Computed values

TaAl3 (I4/mmm), D022 structure, under a constant hydrostatic pressure of 8 GPa, in tension along [001], other stresses relaxed, stress and strain counted from the hydrostatic state by r²SCAN (remark: past the first instability in r2SCAN) => Ta-Al bond length (most elongated bond of this type) under a tensile strain of 32.5% 3.319 angstrom